DFT results

According to Stillinger-Weber (force field), hexagonal zinc selenide (+2% biaxial strain in the (0001) plane) has an energy relative to the unstrained structure of 6.592 meV per atom and an average in-plane stress (tensile positive) of 2.383 GPa. At the GGA-PBE level, orthorhombic In$_{3}$P$_{2}$As (Imm2) (+4.5% uniaxial strain along [100], other dimensions held) shows an energy relative to the unstrained structure of 15.81 meV per atom and a uniaxial normal stress (compression negative) of 3.983 GPa. At the PET-MAD-S 1.6 (machine-learned potential) level, rhombohedral HgAc$_{4}$LiGe$_{2}$ (R$\bar{3}$m) (+3% uniaxial strain along [0001]) shows an energy relative to the unstrained structure of 3.270 meV per atom and a uniaxial normal stress (compression negative) of 0.391 GPa. At the vdW-DF-cx level, w-indium nitride (+3% biaxial strain in the (0001) plane) shows an energy relative to the unstrained structure of 18.45 meV per atom and an average in-plane stress (tensile positive) of 5.922 GPa. At the PET-OMAD-S (machine-learned potential) level, Mg2CdZn2O5 (R3m) (+2.25% biaxial strain in the (10-10) plane) shows an energy relative to the unstrained structure of 7.048 meV per atom and an average in-plane stress (tensile positive) of 3.951 GPa. According to EAM (force field), trigonal Al$_{3}$CuNi (P3m1) (+1.2% shear strain between [1-100] and [0001]) has an energy relative to the unstrained structure of 0.132 meV per atom and a shear stress component of 0.222 GPa. At the SevenNet-0 (machine-learned potential) level, MnCoAs4 (P2/m) (-1% biaxial strain in the (001) plane) shows an energy relative to the unstrained structure of 1.530 meV per atom and an average in-plane stress (tensile positive) of -1.528 GPa. At the MACE-MPA-0 (machine-learned potential) level, tetragonal NiPtRu$_{2}$ (P4mm) (+2.4% biaxial strain in the (001) plane) shows an energy relative to the unstrained structure of 16.02 meV per atom and an average in-plane stress (tensile positive) of 7.245 GPa. At the PBEsol+D3(BJ) level, orthorhombic GeSiO$_{4}$ (C222$_{1}$) (+2% biaxial strain in the (001) plane) shows an energy relative to the unstrained structure of 0.982 meV per atom and an average in-plane stress (tensile positive) of 1.032 GPa. At the GGA-PBE level, rhombohedral sodium bismuth sulfide (R$\bar{3}$m) (+1% uniaxial strain along [11-20]) shows an energy relative to the unstrained structure of 0.538 meV per atom and a uniaxial normal stress (compression negative) of 0.702 GPa. According to DFT-LDA, trigonal AlGa$_{2}$P$_{3}$ (P3m1) (+2% uniaxial strain along [0001]) has an energy relative to the unstrained structure of 3.838 meV per atom and a uniaxial normal stress (compression negative) of 3.129 GPa. At the GGA-PBEsol level, a sheet of BiSbSeTe$_{2}$ (+1.5% biaxial strain in its plane) shows an energy relative to the unstrained structure of 3.324 meV per atom and an average in-plane stress (tensile positive) of 1.126 N/m. According to PET-MAD-S 1.6 (machine-learned potential), PdNi7Ge4Si4 (Pm) (+1.6% uniaxial strain along [001]) has an energy relative to the unstrained structure of 1.275 meV per atom and a uniaxial normal stress (compression negative) of 1.918 GPa. At the PET-OMat-S (machine-learned potential) level, orthorhombic Cd$_{2}$SeTe (Pmn2$_{1}$) (+6.75% shear strain between [001] and [100]) shows an energy relative to the unstrained structure of 5.361 meV per atom and a shear stress component of 0.776 GPa. At the MACE-MPA-0 (machine-learned potential) level, lautite (CuAsS) (Pnma) (+0.75% biaxial strain in the (001) plane) shows an energy relative to the unstrained structure of 0.421 meV per atom and an average in-plane stress (tensile positive) of 0.443 GPa. At the MACE-MPA-0 (machine-learned potential) level, cubic WMo$_{7}$ (Im$\bar{3}$m) (-3% uniaxial strain along [001]) shows an energy relative to the unstrained structure of 18.56 meV per atom and a uniaxial normal stress (compression negative) of -12.37 GPa. At the PBE+D3(BJ) level, orthorhombic NbTa$_{3}$S$_{8}$ (Pmm2) (+0.5% biaxial strain in the (010) plane) shows an energy relative to the unstrained structure of 0.554 meV per atom and an average in-plane stress (tensile positive) of 1.247 GPa. According to GGA-PBE, TaSi7C8 (R3m) (+0.8% uniaxial strain along [0001]) has an energy relative to the unstrained structure of 1.004 meV per atom and a uniaxial normal stress (compression negative) of 3.759 GPa. According to PET-MAD-S 1.6 (machine-learned potential), orthorhombic Cs$_{3}$Cl$_{2}$Br (Immm) (-3.6% uniaxial strain along [100]) has an energy relative to the unstrained structure of 1.998 meV per atom and a uniaxial normal stress (compression negative) of -0.384 GPa. At the PET-MAD-S 1.6+D3(BJ) (machine-learned potential) level, orthorhombic Zn$_{3}$S$_{2}$Se (C222) (-2.4% uniaxial strain along [010]) shows an energy relative to the unstrained structure of 3.371 meV per atom and a uniaxial normal stress (compression negative) of -2.449 GPa. At the GGA-PBE level, cristobalite-type germanium dioxide (P4$_{1}$2$_{1}$2) (-2.4% biaxial strain in the (001) plane, other dimensions held) shows an energy relative to the unstrained structure of 3.395 meV per atom and an average in-plane stress (tensile positive) of -1.224 GPa. At the PET-OMat-S (machine-learned potential) level, hexagonal Y$_{2}$SSe$_{2}$ (P$\bar{6}$m2) (+2% biaxial strain in the (0001) plane, other dimensions held) shows an energy relative to the unstrained structure of 11.27 meV per atom and an average in-plane stress (tensile positive) of 2.860 GPa. At the GFN1-xTB (tight binding) level, omega-titanium (+3% biaxial strain in the (10-10) plane) shows an energy relative to the unstrained structure of 23.40 meV per atom and an average in-plane stress (tensile positive) of 6.029 GPa. At the DFT-LDA level, wurtzite zinc sulfide (+2.4% uniaxial strain along [11-20]) shows an energy relative to the unstrained structure of 2.930 meV per atom and a uniaxial normal stress (compression negative) of 2.060 GPa. At the rigid-ion Morse (force field) level, monoclinic scandium aluminate (C2/m) (+1.6% biaxial strain in the (001) plane) shows an energy relative to the unstrained structure of 6.090 meV per atom and an average in-plane stress (tensile positive) of 5.515 GPa. At the PET-OMat-S (machine-learned potential) level, a sheet of CdNiTiTe4 (+1.5% biaxial strain in its plane) shows an energy relative to the unstrained structure of 2.182 meV per atom and an average in-plane stress (tensile positive) of 1.253 N/m. At the GGA-PBE level, a sheet of InTe (+1% biaxial strain in its plane) shows an energy relative to the unstrained structure of 1.085 meV per atom and an average in-plane stress (tensile positive) of 0.496 N/m. At the PET-OMat-S (machine-learned potential) level, orthorhombic Ag$_{5}$Cl$_{3}$I$_{2}$ (Immm) (+2% biaxial strain in the (001) plane) shows an energy relative to the unstrained structure of 2.356 meV per atom and an average in-plane stress (tensile positive) of 0.778 GPa. At the r2SCAN meta-GGA level, a sheet of boron nitride (+1% biaxial strain in its plane) shows an energy relative to the unstrained structure of 5.860 meV per atom and an average in-plane stress (tensile positive) of 3.524 N/m. At the GGA-PBE level, monoclinic Cd$_{3}$STe$_{2}$ (Cm) (-2.4% biaxial strain in the (001) plane) shows an energy relative to the unstrained structure of 8.214 meV per atom and an average in-plane stress (tensile positive) of -1.625 GPa. At the PET-OMAD-S+D3(BJ) (machine-learned potential) level, Ca3Zn6As3BiP2 (P31m) (+1.6% uniaxial strain along [11-20], other dimensions held) shows an energy relative to the unstrained structure of 2.062 meV per atom and a uniaxial normal stress (compression negative) of 2.065 GPa. According to SevenNet-0 (machine-learned potential), EuZn2PAs (P3m1) (+2.4% shear strain between [11-20] and [1-100]) has an energy relative to the unstrained structure of 1.013 meV per atom and a shear stress component of 0.641 GPa.